Simulation summary

| Formula | Symmetry | Theory | Remark | Result |
|---|---|---|---|---|
| K2P | R-3m | hybrid DFT (HSE06) | - | calculated min. direct gap 0.88 eV; calculated energy gap including spin-orbit interaction 0.67 eV |
| Zn3MnSe4 | I-42m | hybrid DFT (HSE06) | - | calculated band gap 2.49 eV |
| Mn(SO4)2·2H2O | P-1, #2 | r2SCAN+U+rVV10 | - | ⟨q_Bader⟩(Mn) 2.10 e; ⟨q_Bader⟩(H) 0.67 e; ⟨q_Bader⟩(S) 4.06 e; ⟨q_Bader⟩(O) -1.29 e |
| AgY | Pnma, #62 | DFT (r2SCAN) | - | interband ε2 at 0.5 eV 75; interband ε2 at 0.75 eV 54; interband ε2 at 1 eV 35; interband ε2 at 1.25 eV 27; interband ε2 at 1.5 eV 19; interband ε2 at 2 eV 11 |
| BeMoWB | Amm2, #38 | DFT (r2SCAN) | - | ε1 at 633 nm 2.8; imaginary part of the relative permittivity at 633 nm 17 |
| IrRaF6 | R-3, #148 | r2SCAN shifted to the HSE06 gap | - | static refractive index n(0) 1.67; optical dielectric constant 2.79; n(589 nm) 1.74; Δn (long-wavelength limit) 0.062; birefringence Δn at 589 nm 0.094; direct optical absorption onset E_onset at 1 μm⁻¹ 2.24 eV |
| CuNi3Ba2Si2 | P3m1, #156 | DFT (r2SCAN) | - | lightness (L*) 76; CIELAB a* (+ red, − green) 0.00; CIELAB b* 9; C* value in CIELAB color space 9 |
| C7H8N2O3S | P-1, #2 | hybrid DFT (HSE06) | - | calculated band gap 3.33 eV |
| C16H10F2N2 | P21/c | r2SCAN+rVV10 | - | ΔE_hull 303 meV/atom; E_coh per atom 5.37 eV/atom; calculated density 1.59 g/cm3 |
| Pt2LaSr | P21/m, #11 | DFT (r2SCAN) | metallic, and in good metals electrons carry most of the heat | Pugh's ductility index (B/G) 2.67; longitudinal sound velocity vL 3.25 km s⁻¹; transverse sound velocity 1.62 km s⁻¹; average speed of sound 1.82 km s⁻¹; Debye temp. 183 K; minimum phonon thermal conductivity 0.41 W m-1 K-1 |
| CsFeCr2O8 | C2/m | r2SCAN+U | - | nearest-neighbour bond length d(Cr–O) 1.60 Å; nearest-neighbour bond length d(Fe–O) 1.99 Å; nearest-neighbour bond length d(Cs–O) 3.15 Å |
| InAl3Sb4 | P-43m | r2SCAN+rVV10 | - | nearest-neighbour bond length d(Al–Sb) 2.68 Å; nearest-neighbour bond length d(In–Sb) 2.79 Å |
| Al3NiTi2 | P63/mmc, #194 | DFT (r2SCAN) | - | volume per atom 14.8 Å³/atom |
| Pt2FeMg | P4/mmm, #123 | DFT (r2SCAN) | - | unscreened Drude ħω_p 2.29 eV; −Re(ε)/Im(ε) at a wavelength of 633 nm 0.02; solar absorptance of an opaque sample 37 %; luminous transmittance of a 10 nm thick film 13 %; hyperbolic window width 0.00 eV; average interband contribution to Im(ε) in the 800–2500 nm range 46 |
| Sr3PtO6 | R-3 | DFT (r2SCAN) | - | compression modulus 96 GPa |
| Hf2TiNi2 | Immm | DFT (r2SCAN) | - | nearest-neighbour bond length d(Ti–Ni) 2.36 Å; nearest-neighbour bond length d(Hf–Ni) 2.69 Å |
| Cu14PdSi | Amm2, #38 | DFT (r2SCAN) | - | ⟨q_Bader⟩(Pd) -0.48 e; ⟨q_Bader⟩(Cu) 0.02 e; ⟨q_Bader⟩(Si) 0.21 e |
| FeZrTaO6 | P42nm | r2SCAN+U | - | formation enthalpy -2.97 eV/atom |
| C12H8P8 | P-1 | r2SCAN+rVV10 | - | volume per atom 13.8 Å³/atom |
| NaLi2MnCO7P | P-1, #2 | r2SCAN+U | - | splitting between the top valence band and the next same-spin band 0.01 eV |
| Al4PtGe | P4/mmm, #123 | DFT (r2SCAN) | - | σ_abs/V for a small spherical nanoparticle in water at λ = 400–700 nm 6.9 μm²/μm³; σ_abs/V for a small spherical nanoparticle in water at λ = 700–1350 nm 7.6 μm²/μm³ |
| silver chromium diselenide (AgCrSe2) | R-3m, #166 | r2SCAN shifted to the HSE06 gap | - | calculated onset energy in excess of the band gap Eg 0.77 eV; direct optical absorption onset E_onset at 10 μm⁻¹ 1.66 eV; direct-transition absorption coefficient α(589 nm) 39 per μm; η_max of an ideal 0.5 μm thick solar cell (direct transitions only) 11.9 % |
| Ni2AuIn | I-4m2 | DFT (r2SCAN) | - | number of electrons in occupied 5p states per In atom 2.5; occupied In 5p band center relative to the Fermi level -4.12 eV |
| Sn2Ga2Ag | P4/mbm, #127 | DFT (r2SCAN) | - | smallest gallium–gallium separation d_min 2.60 Å; nearest-neighbour bond length d(Ag–Ga) 2.78 Å; nearest-neighbour bond length d(Ga–Sn) 2.87 Å |